Simulation summary

crystal  space group  method  remark  result
YCoGe₂  Cmcm  r²SCAN  not checked against measurements  share of the projected density of states at the Fermi level (Y s orbitals) 1 %; share of the projected density of states at the Fermi level (Y p orbitals) 1 %; share of the projected density of states at the Fermi level (Y d orbitals) 26 %; share of the projected density of states at the Fermi level (Co s orbitals) 1 %; share of the projected density of states at the Fermi level (Co p orbitals) 2 %; share of the projected density of states at the Fermi level (Co d orbitals) 42 %
MoB  I41/amd  r²SCAN  not checked against measurements  share of the projected density of states at the Fermi level (Mo s orbitals) 1 %; share of the projected density of states at the Fermi level (Mo p orbitals) 1 %; share of the projected density of states at the Fermi level (Mo d orbitals) 86 %; share of the projected density of states at the Fermi level (B s orbitals) 1 %; share of the projected density of states at the Fermi level (B p orbitals) 12 %